First-principles data

OTa6 in No. 12, pressure: 15 GPa
functional: BEEF-vdW
near-Fermi-level density of states (DOS, window half-width ≈ 0.2 eV): 0.508 states/eV per atom

MgSn in No. 221, lattice parameters set to InSn values
functional: vdW-DF3-opt2
remark: doubtful
Fermi-surface average of vF: 11.77 10⁵ m/s

O3S3V4 in No. 5
functional: DFT-r2SCAN
theoretical bandgap energy: 0.0 eV

Fr2RbBiH3F3 in Fmm2
functional: PBEsol+SOC
remark: doubtful: it includes the strain energy of another functional's geometry
E_f: -1.3 eV atom⁻¹

Ga6InSb7 in No. 119
functional: DFT-PBEsol
E_f: -0.1 eV atom⁻¹

OTe3Zn4 in No. 215, biaxially strained by +1.5% in the (001) plane
functional: optB88-vdW
cell volume per atom: 25 Å³/atom

HfIn3Li2 in No. 123
functional: PET-OMAD-S (machine-learned potential)
frequency of the highest optical mode at Γ in the computed cell: 344.6 cm^-1

As2Ba2MnO2Zn2 in No. 139, biaxially strained by +1% in the (001) plane
functional: DFT-PBEsol
net magnetic moment μ: 0.5 μB/atom

Ag2SrTe2 in No. 164
functional: r2SCANh
theoretical minimum direct band gap: 1.903 eV

ZrTiPt in Imma
functional: vdW-DF2
remark: doubtful: it includes the strain energy of another functional's geometry
E_f: -0.7 eV atom⁻¹

BaO6SeSn in No. 149
functional: DFT-PBEsol
bulk elastic modulus: 98 GPa

GeO2Sr in No. 59
functional: MACE-MPA-0 (machine-learned potential)
remark: doubtful: it relaxed to a cell whose proportions differ from the given one's by over 8%; without LO-TO splitting
maximum zone-center phonon frequency (no LO-TO splitting): 719 cm^-1

BaCu2Mg in No. 160
functional: DFT-PBEsol
cell volume per atom: 24 Å³/atom

SnGe3O6 in R3
functional: r2SCAN+rVV10
electron effective mass: 1.34 m₀

Mg2RaS2Te in No. 71, lattice parameters set to RaMg2SeS2 values
functional: DFT-PBEsol
remark: without LO-TO splitting
maximum zone-center phonon frequency (no LO-TO splitting): 343 cm^-1

AuC2Hf4P in No. 187
functional: DFT-HSE06
E_f: -1.0 eV atom⁻¹

barium carbonate (BaCO3) in No. 160, biaxially strained by -1% in the (0001) plane
functional: HSE06+BSE
lowest direct exciton binding energy: 2.065 eV
real part of the complex refractive index at 589 nm with excitonic effects: 1.784
experiment: unstrained BaCO3 (witherite, Pnma): refractive index = 1.6 (powder, pigment, direction-averaged)

MgYCuZn in F-43m, on the lattice of MgScCuZn
functional: DFT-PBEsol
theoretical bandgap energy: 0.0 eV

CdF6LaRb in No. 149
functional: SevenNet-0 (machine-learned potential)
cell volume per atom: 23 Å³/atom

W3MoSe2Te6 in P3m1
functional: DFT-HSE06
remark: doubtful: it includes the strain energy of another functional's geometry
E_f: -0.3 eV atom⁻¹

ScPtSn in F-43m
functional: r2SCAN+SOC
E_f: -1.1 eV atom⁻¹

InSn2Zr in No. 123
functional: DFT-PBEsol
E_f: -0.2 eV atom⁻¹

AlHfIr2Sr in No. 119
functional: PET-MAD-S 1.6 (machine-learned potential)
E_f: -0.8 eV atom⁻¹

AuLaO2 in No. 194
functional: DFT-r2SCAN
E_f: -2.4 eV atom⁻¹